Mn3Hg3S4Te2 (P3m1)
functional: HSE06 hybrid DFT
net magnetization: 1.2 μB/atom

Ni3C (P6_322, #182)
functional: SevenNet-l3i5 (machine-learned potential)
E − E(R-3c): 11.58 meV/atom

Bi2SnPb (Fm-3m, #225)
functional: r2SCAN meta-GGA
ρ: 10.26 g/cm3
average nearest-neighbour interatomic distance: 3.394 Å
unit-cell edge length a: 7.839 Å
mean Pb-site bond distance (CN = 8): 3.394 Å

ordered ZnSe0.125Te0.875 (Pmm2, #25)
functional: HSE06 hybrid DFT
electron band mass: 0.13 mₑ

ZrTiPt2Si2 (R3m)
functional: SevenNet-0+D3(BJ) (machine-learned potential)
formation energy from the elements: -1.0 eV per atom

InKAs (C2/m, #12), on the lattice of RbInAs
functional: DFT (PBEsol)
average nearest-neighbour interatomic distance: 2.944 Å
mean K-site bond distance (CN = 3): 3.353 Å

C13H10N4Te5 (C2, #5)
functional: r2SCAN+D3(BJ)
formation energy from the elements: 0.1 eV per atom

FeLuSr2O6 (Fm-3m, #225)
functional: HSE06 hybrid DFT
remark: not the ground state
largest atomic spin magnetic moment: 2.833 μ_B

Pd9ScMg2 (R-3m, #166)
functional: r2SCAN meta-GGA
near-Fermi-level density of states (DOS, window half-width ≈ 0.4 eV): 0.611 states/eV per atom

Sn5Au6 (C2/c, #15), on the lattice of Cu6Sn5
functional: HSE06 hybrid DFT
near-Fermi-level density of states (DOS, window half-width ≈ 0.4 eV): 0.247 states/eV per atom

Al4Au3La2Ge (P-4m2, #115), -3% uniaxial strain along [100], other dimensions held
functional: r2SCAN+SOC
near-Fermi-level density of states (DOS, window half-width ≈ 0.2 eV): 0.350 states/eV per atom
E_strain: 9.694 meV/atom
σ (uniaxial, tension positive): -5.203 GPa

AgAu4Hf (C2/m, #12)
functional: r2SCAN meta-GGA
remark: doubtful: it relaxed to a cell whose proportions differ from the given one's by over 8%
formation energy from the elements: -0.3 eV per atom

Ti5Te8 (C2/m, #12)
functional: DFT (PBEsol)
formation energy from the elements: -0.7 eV per atom

Bi2Ba5OSe (P4/mmm, #123)
functional: DFT (PBEsol)
formation energy from the elements: -1.5 eV per atom

Sc6AlSn (P4/mmm), +4.5% shear strain between [001] and [100]
functional: DFT (PBEsol)
near-Fermi-level density of states (DOS, window half-width ≈ 0.2 eV): 1.632 states/eV per atom
E_strain: 7.053 meV/atom
σ_shear: 2.322 GPa

PbCa2 (Pnma, #62)
functional: DFT-LDA
remark: doubtful: it relaxed to a cell whose proportions differ from the given one's by over 8%
mean atomic volume: 29 Å3/atom